Simulation summary

formula & space group & system & theory & CBM depth below vacuum [eV] \\
\hline
monoclinic SnGeSiN₄ & P2₁/m, monoclinic & (100)-oriented surface, 14.2 Å film & GGA-PBE & 4.9 \\